First-principles data

When an S atom (bonded to H and C, and to Ti of the surface) of intact adsorbed HexSH on hydroxylated anatase TiO2(001) at a terminal OH coverage of 4.7 nm⁻² (θ = 0.78 nm⁻²) is calculated with r²SCAN+rVV10 (remark: the real surface's full reconstruction is left out), the bond distance R(S–H) is 1.34 Å, the bond distance R(S–C) is 1.83 Å, the S–Ti(surf) bond length is 2.74 Å and the perpendicular height above the outermost heavy atom of the adsorbate-free substrate is 1.0 Å.
When an S atom (in SH; bonded to H, and to Sn of the surface; accepting 2 H bonds from O, donating an H bond to O) of the adsorbed product of the step OH* + H2S → SH* + H2O on hydroxylated rutile SnO2(110) (OH_t 4.7 nm⁻², OH_br 4.7 nm⁻²) (θ = 0.78 nm⁻²) is calculated with r²SCAN+rVV10 (remark: the product may have lower forms), the bond distance R(S–H) is 1.35 Å, the S–Sn(surf) bond length is 2.47 Å, the shortest d(H···A) of the accepted O–H···A hydrogen bonds is 2.19 Å, the length of the hydrogen bond donated to oxygen, measured between H and the acceptor is 2.11 Å and the perpendicular height above the outermost heavy atom of the adsorbate-free substrate is 0.6 Å.